Simulation summary

crystal	method	remark	result
a-As48In17Se35	r2SCAN+rVV10	a learned potential made the glass	phonon heat capacity Cv(500 K) in the harmonic approximation 0.295 J/g·K; phonon heat capacity Cv(600 K) in the harmonic approximation 0.297 J/g·K
a-Si–H (92 at.% Si and 8 at.% H, 2.414 g/cm3)	r2SCAN+rVV10	a learned potential made the glass	phonon heat capacity Cv(500 K) in the harmonic approximation 0.856 J/g·K; phonon heat capacity Cv(600 K) in the harmonic approximation 0.882 J/g·K
a-Ga0.43Sn0.42Zn0.09Al0.06O1.665	r2SCAN+rVV10	a learned potential made the glass	phonon heat capacity Cv(100 K) in the harmonic approximation 0.178 J/g·K; phonon heat capacity Cv(150 K) in the harmonic approximation 0.268 J/g·K; phonon heat capacity Cv(200 K) in the harmonic approximation 0.339 J/g·K; phonon heat capacity Cv(250 K) in the harmonic approximation 0.393 J/g·K; phonon heat capacity Cv(300 K) in the harmonic approximation 0.434 J/g·K; phonon heat capacity Cv(400 K) in the harmonic approximation 0.486 J/g·K
amorphous Co83Nb12Ta5 alloy	r2SCAN meta-GGA	a learned potential made the glass; some cells are partly ordered	phonon heat capacity Cv(500 K) in the harmonic approximation 0.351 J/g·K; phonon heat capacity Cv(600 K) in the harmonic approximation 0.354 J/g·K